DFT results

ordered Sr0.5Ca0.5Sc2O4 in F-43m, #216, +1.5% biaxial strain in the (110) plane by DFT-PBEsol => energy relative to the unstrained cell 4.241 meV/atom, mean in-plane stress, positive in tension 3.364 GPa
8H-carborundum, -0.5% biaxial strain in the (0001) plane by DFT (r2SCAN) => energy relative to the unstrained cell 1.051 meV/atom, mean in-plane stress, positive in tension -3.192 GPa
ordered In0.5Al0.5Sb in P3m1, #156, +1.5% biaxial strain in the (11-20) plane by PET-MAD-S 1.6 (machine-learned potential) => energy relative to the unstrained cell 3.909 meV/atom, mean in-plane stress, positive in tension 1.302 GPa
ZB gallium monoarsenide, +1% biaxial strain in the (110) plane by DFT-PBEsol => energy relative to the unstrained cell 2.065 meV/atom, mean in-plane stress, positive in tension 1.467 GPa
rocksalt indium monoarsenide in Fm-3m, #225, -3% uniaxial strain along [110] by OFR2 (remark: doubtful) => energy relative to the unstrained cell 6.127 meV/atom
ordered MgS0.8Te0.2 in I-4m2, #119, +0.75% biaxial strain in the (001) plane by SevenNet-0 (machine-learned potential) => energy relative to the unstrained cell 0.445 meV/atom, mean in-plane stress, positive in tension 0.374 GPa
Pb5SnS5Se in P3m1, #156, +1.2% biaxial strain in the (0001) plane by DFT (r2SCAN) => energy relative to the unstrained cell 1.890 meV/atom, mean in-plane stress, positive in tension 0.947 GPa
purple plague (AuAl2) in Fm-3m, -1.5% biaxial strain in the (111) plane by EAM (force field) => energy relative to the unstrained cell -6.650 meV/atom, mean in-plane stress, positive in tension 2.470 GPa
cubic diamond (carbon), +2.4% biaxial strain in the (110) plane by AIREBO (force field) => energy relative to the unstrained cell 25.50 meV/atom, mean in-plane stress, positive in tension 28.34 GPa
Sr6ZrO8 in Fm-3m, #225, +3% uniaxial strain along [111] by DFT (r2SCAN) => energy relative to the unstrained cell 6.943 meV/atom, uniaxial stress, positive in tension 4.316 GPa
BaCu2O2 in I41/amd, #141, +3% shear strain between [100] and [001] by rigid-ion Morse (force field) => energy relative to the unstrained cell 0.679 meV/atom, shear stress 0.451 GPa
ordered In0.5Al0.5As0.75Sb0.25 in R3m, #160, +3% uniaxial strain along [1-100] by PET-OMat-S (machine-learned potential) => energy relative to the unstrained cell 4.999 meV/atom, uniaxial stress, positive in tension 1.893 GPa